antifluorite Be2B in Fm-3m, (111) surface, 13.2 Å film
functional: DFT (PBE)
surface energy: 1.90 J m-2

PtNiCu₂(010) surface in Cm, #8, 5.3 Å film
functional: BLYP
remark: doubtful: it includes the strain energy of another functional's geometry
surface energy: 1.52 J m-2

CaB₆ (calcium hexaboride) in Pm-3m, #221, (110)-oriented surface, 11.7 Å film
functional: DFT-LDA
work function φ: 5.34 eV
lab value: CaB6 (Pm-3m): work function 2.86 eV (thermionic emission)

Ca₈SCl₁₅ in Cm, #8, close pair
functional: DFT-LDA
remark: doubtful: it includes the strain energy of another functional's geometry
pair association energy (negative favors association): -2.378 eV

MgF2, (100) film, about 9 Å thick
functional: HSE06@PBE
electron affinity (EA): 2.76 eV

MoP in P3m1, Te substituting for P, under -0.8% of biaxial strain in the (0001) plane, 1 in 18
functional: WC
average DOS within approximately ±0.4 eV of the Fermi level: 0.388 states/eV per atom

ordered Sn₀.₂Si₀.₈C in Cm, #8, neutral silicon monovacancy (VSi) (site 3 of 4), 30-atom cell
functional: DFT-LDA
remark: doubtful: the moment doesn't fit the electron count, so bands are partly filled on this k-mesh
total spin moment per cell: 0.671 Bohr magnetons
maximum local spin moment: 0.236 Bohr magnetons

InGaSeTe in P3m1, #156, 2D slab, 1 layer
functional: DFT-LDA
remark: doubtful
IP: 5.07 eV

BaAg₂SnS₄(010) surface in I222, #23, 3.6 Å film
functional: DFT-LDA
remark: doubtful: it includes the strain energy of another functional's geometry
surface energy: 0.36 J m-2

In3NAs2 in P3m1, neutral In vacancy (next to 4 As), 24-atom cell, from the pure elements
functional: MACE-MPA-0 (machine-learned potential)
ΔEf: 2.07 eV

HfCu(110) surface in Pm-3m, #221, 9.0 Å film
functional: DFT (PBEsol)
work function φ: 3.94 eV

LaCo₂Ni₂Zn in Ama2, #40
functional: DFT (PBE)
remark: doubtful: it includes the strain energy of another functional's geometry
ΔEf: -0.14 eV per atom